Simulation summary

formula; case; theory; remark; result
H interstitial in an amorphous In-Hf mixed oxide (In:Hf = 5:1 by moles of metal); realization no. 5 of the 155-atom cell; HSE06 (relaxed in HSE06) + transition-state theory with r²SCAN prefactors; "a learned potential made the glass; the activation energy is too high, to judge by measurements on In-Ga-Zn oxides"; "activation energy of the defect's diffusivity (charge +1, 100 to 400 °C) 1.03 eV; log10 of the diffusivity's Arrhenius prefactor in cm²/s (charge +1, 100 to 400 °C) -1.4"
amorphous indium gallium zinc oxide with an atomic ratio of In:Ga:Zn = 3:1:1; "O atom (bonded to 2 In and 1 Ga; 3.40 Å from the defect) at an O vacancy (charge +2; the missing O was bonded to 3 In; nearest metals In at 2.4 Å, In at 2.5 Å, In at 3.0 Å, Zn at 3.1 Å and In at 3.2 Å)"; DFT (r2SCAN); "not checked against measurements; a learned potential made the glass; without the cell's charged background, about 0.2 eV higher per unit of positive charge; with the core hole its sign may differ"; "initial-state O 1s binding-energy shift (relative to its element's mean in the defect-free film) 0.39 eV; initial-state O 1s binding-energy shift (relative to the same atom without the defect) 0.13 eV"